Task: estimate the PBEsol result for Pd2GeSi [P4/mmm].
Answer: mean atomic volume 14.8 Å³/atom

Q: What does LDA give for TaTi2C2Si [P-6m2] (+0.8% [11-20] uniaxial strain)?
A: The mean atomic volume is 11.8 Å³/atom.

Task: estimate the PBEsol result for Hf2Ta3V2C7 [R3m].
Answer: a-axis lattice constant 3.129 Å, unit cell dimension c 52.87 Å, theoretical density 12.07 g/cc, ⟨dNN⟩ 2.182 Å, shortest Hf–X distance (X in the first shell) 2.238 Å and maximum first-shell bond length around hafnium 2.287 Å

Task: estimate the MACE-MPA-0 (machine-learned potential) result for ditantalum silicide [I4/mcm].
Answer: frequency of the lowest Γ-point optical mode (negative values denote imaginary frequencies) 89.27 1/cm

Q: What does PET-OMat-S+D3(BJ) (machine-learned potential) give for In2SeS [R3m] (-0.75% [0001] uniaxial strain)?
A: The frequency of the lowest Γ-point optical mode (negative values denote imaginary frequencies) is 46.13 1/cm.

Task: estimate the PBE result for a freestanding sheet of CdSnCl6 (remark: without LO-TO splitting).
Answer: highest Γ-point phonon frequency 303 1/cm

Q: What does r²SCAN give for B2 indium(II) telluride (remark: doubtful)?
A: The electronic DOS in a window of about ±0.2 eV centered on the Fermi energy is 0.531 states/eV per atom and the structural energy difference relative to the I4/mcm form is 276.3 meV per atom.

Q: What does r²SCAN give for ZrWO5 [Pm] ((001) plane strained biaxially by +1%)?
A: The maximum first-shell bond length around tungsten is 2.128 Å and the strain component in the direction normal to (001) is -0.410 %.

Task: estimate the PBE result for ScY [R-3m].
Answer: theoretical density 3.921 g/cc, ⟨dNN⟩ 3.403 Å, a-axis lattice constant 3.442 Å, unit cell dimension c 16.57 Å and average nearest-neighbor distance at the 12-coordinate Sc site 3.422 Å

Task: estimate the PBE result for Cd3AlGaSnO8 [Cm].
Answer: calculated minimum vertical band gap 0.693 eV

Q: What does PBEsol give for Cs2GeCl3I3 [R3m] (-0.75% [0001] uniaxial strain)?
A: The a-axis lattice constant is 7.839 Å, the unit cell dimension c is 18.47 Å, the theoretical density is 4.185 g/cc, the ⟨dNN⟩ is 2.780 Å, the shortest Ge–X distance (X in the first shell) is 2.311 Å and the maximum first-shell bond length around germanium is 2.311 Å.

Task: estimate the PBEsol result for GeSi2O6 [C222] ((001) plane strained biaxially by -1.5%).
Answer: elastic strain energy 2.594 meV per atom and average in-plane stress (tensile positive) -1.715 GPa

Q: What does PBEsol give for tantalum monophosphide [P-6m2] ((11-20) plane strained biaxially by -1.5%)?
A: The mean atomic volume is 15.3 Å³/atom.

Q: What does PBEsol give for a freestanding sheet of germanium monoselenide (in-plane uniaxial ε = +2%, ⊥ shortest lattice translation)?
A: The a-axis lattice constant is 3.911 Å, the b lattice parameter is 4.132 Å, the ⟨dNN⟩ is 2.508 Å, the z_max − z_min of the atomic positions is 2.627 Å, the shortest Se–X distance (X in the first shell) is 2.508 Å and the maximum first-shell bond length around selenium is 2.653 Å.

Q: What does PBE give for rubidium hexafluorozirconate [P-3m1]?
A: The static dielectric constant ε0 is 10.1.

Task: estimate the r²SCAN result for Cd2GaTaBi4 [Pmm2] (remark: doubtful).
Answer: shear modulus (VRH average) 7.67 GPa, E_VRH 21.61 GPa, Poisson's ratio (Hill) 0.409, longitudinal sound speed in the polycrystalline material 2.543 km/s, polycrystalline shear wave velocity 0.995 km/s and θD^el 102.5 K

Q: What does PBEsol give for Co3NiSi8 [Cmmm] (at 10 GPa)?
A: The a-axis lattice constant is 7.402 Å, the b lattice parameter is 10.49 Å, the unit cell dimension c is 3.704 Å, the theoretical density is 5.314 g/cc, the ⟨dNN⟩ is 2.259 Å and the shortest Ni–X distance (X in the first shell) is 2.284 Å.

Task: estimate the PBEsol result for BST 50/50 [I4mm].
Answer: electron effective mass 0.57 m₀

Task: estimate the PBEsol result for Cu3AsSe3S [R3m].
Answer: mean atomic volume 18.9 Å³/atom

Task: estimate the PBEsol result for AgCu2Sn [P-6m2] ((0001) plane strained biaxially by -0.8%).
Answer: mean atomic volume 17.2 Å³/atom

Task: estimate the PBEsol result for niobia [Pmm2] (remark: doubtful).
Answer: enthalpy of formation -2.69 eV per atom
In experiments on Nb2O5 (phase not stated), the formation enthalpy is -455.2 kcal/mol (298 K, combustion calorimetry).

Task: estimate the PBE result for WMoS4 [R3m] (remark: doubtful: it includes the strain energy of another functional's geometry).
Answer: enthalpy of formation -0.87 eV per atom

Q: What does MACE-MPA-0 (machine-learned potential) give for In2AlN3 [P-3m1] (+2.4% axial strain along [11-20] at fixed cross-section)?
A: The elastic strain energy is 6.465 meV per atom and the applied uniaxial stress (σ > 0 for tension) is 7.303 GPa.

Task: estimate the optB86b-vdW result for Ti2CoCu [P4/mmm].
Answer: net magnetization 0.00 μB per atom